First-principles data

β-tin telluride; PET-OMAD-S (machine-learned potential); longitudinal wave velocity of the polycrystalline aggregate: 3.312 km s⁻¹; polycrystalline shear wave velocity: 1.812 km s⁻¹; Debye temperature (elastic): 191.5 K [experiment: longitudinal speed of sound = 3250 m/s (ultrasonic pulse echo), transverse speed of sound = 1838 m/s, Debye temperature = 170.5 K (NaCl structure, from elastic constants, from room-temperature elastic constants)]
Hg2At3Br (#8); rVV10; longitudinal wave velocity of the polycrystalline aggregate: 1.625 km s⁻¹; polycrystalline shear wave velocity: 0.803 km s⁻¹; Debye temperature (elastic): 78.96 K
Zr2Cu4SiGe3 (#38); GGA-PBEsol (remark: doubtful: it relaxed to a cell whose proportions differ from the given one's by over 8%); longitudinal wave velocity of the polycrystalline aggregate: 5.239 km s⁻¹; polycrystalline shear wave velocity: 2.561 km s⁻¹; Debye temperature (elastic): 348.4 K
Re4S4TeSe3 (R3m); GGA-PBEsol; longitudinal wave velocity of the polycrystalline aggregate: 4.236 km s⁻¹; polycrystalline shear wave velocity: 2.405 km s⁻¹; Debye temperature (elastic): 297.9 K
Cu2Al2SeS3 (#5); GGA-PBEsol; longitudinal wave velocity of the polycrystalline aggregate: 5.796 km s⁻¹; polycrystalline shear wave velocity: 2.957 km s⁻¹; Debye temperature (elastic): 371.0 K
HfRuTi2N2 (Pm); GGA-PBEsol; longitudinal wave velocity of the polycrystalline aggregate: 6.319 km s⁻¹; polycrystalline shear wave velocity: 3.390 km s⁻¹; Debye temperature (elastic): 487.9 K